We ran HSE06 on Sc₂MnS₄ [C2/m, No. 12] and found that its calculated least direct gap is 2.15 eV. When V₂MgO₅ [Cmcm, No. 63] is calculated with GW (G0W0 from r²SCAN), the calculated least direct gap is 3.53 eV, the calculated band gap with spin-orbit coupling is 3.51 eV, the quasiparticle weight at valence top is 0.71 and the quasiparticle weight at conduction bottom is 0.72. We ran HSE06 on PuMgBa₂S₅ [Cmc2₁, No. 36] and found that its calculated least direct gap is 1.67 eV. We ran HSE06 on ordered Rb₀.₅Na₀.₅RuO₄ [P2/c, No. 13] and found that its calculated least direct gap is 1.52 eV. We ran HSE06 on CuFe₂As₂O₁₀H₂ [P-1, No. 2] and found that its calculated least direct gap is 3.90 eV. We ran HSE06 on ZnGeS₃O₁₂ [R3c, No. 161] and found that its calculated least direct gap is 4.96 eV and its calculated band gap with spin-orbit coupling is 4.94 eV. When CdPbRb₂F₆ [Fm-3m, No. 225] is calculated with HSE06, the calculated least direct gap is 5.71 eV, the calculated band gap with spin-orbit coupling is 4.70 eV and the calculated least direct gap with spin-orbit coupling is 5.44 eV. We ran HSE06 on AcHAt₂ [R3m, No. 160] and found that its calculated least direct gap is 3.88 eV, its calculated band gap with spin-orbit coupling is 3.11 eV and its calculated least direct gap with spin-orbit coupling is 3.11 eV.